DFT results

Calculations on Ta2FeIr2CoAl2 (P-4m2) with MVS yield a net magnetic moment μ of 0.38 μB per atom.
With GGA-PBEsol, we obtain for Nb2RuIrO8 (Imm2) (+1.5% (001) biaxial strain, out-of-plane dimension fixed) a net magnetic moment μ of 0.08 μB per atom.
With r²SCAN-L, we obtain for PuNi3 (Pm-3m) (remark: doubtful) a net magnetic moment μ of 1.10 μB per atom.
With GGA-PBEsol, we obtain for CrTi2NbN4 (Cm) (spins up-up-down) a net magnetic moment μ of 0.09 μB per atom.
With GGA-PBEsol, we obtain for DyPtSb (I-4m2) (at 3 GPa) a net magnetic moment μ of 0.00 μB per atom.
Calculations on Co3Au3Sn2 (Pm) (+1% uniaxial strain along [010]) with GGA-PBEsol yield a net magnetic moment μ of 0.00 μB per atom.
Calculations on MgCoAgIn (P-42m) (fixed MgIrAgIn cell) with GGA-PBEsol (remark: doubtful) yield a net magnetic moment μ of 0.02 μB per atom.
With DFT-LDA, we obtain for Rb3CrH6 (Fm-3m) a net magnetic moment μ of 0.30 μB per atom.
Calculations on VSe5 (Cmcm) (magnetic ordering: ferromagnetic) with r²SCAN-L yield a net magnetic moment μ of 0.17 μB per atom.
Calculations on Ba3FeTa2O9 (P-3m1) (+3% (0001) biaxial strain, out-of-plane dimension fixed) with HSE06 hybrid DFT yield a net magnetic moment μ of 0.27 μB per atom.
With r2SCAN meta-GGA, we obtain for Fe3Ir (P4/mmm) a net magnetic moment μ of 2.39 μB per atom.
Calculations on EuGe2P2 (R-3m) with HSE06 hybrid DFT yield a net magnetic moment μ of 1.40 μB per atom.
Calculations on Mn2Co3Si (Cmmm) with r2SCAN meta-GGA yield a net magnetic moment μ of 1.55 μB per atom.
Calculations on RhCoRu2Ni2 (Cm) (at 16 GPa) with HSE06 hybrid DFT (remark: doubtful: the cell isn't fully relaxed) yield a net magnetic moment μ of 1.00 μB per atom.
With r2SCAN meta-GGA, we obtain for layered LiCrO2 (R-3m) (AFM stacking of FM (0001) layers) a net magnetic moment μ of 0.00 μB per atom.
Calculations on Cs2MnF5 (P4/mmm) (+1% (001) biaxial strain) with r2SCAN meta-GGA (remark: not the ground state) yield a net magnetic moment μ of 0.50 μB per atom.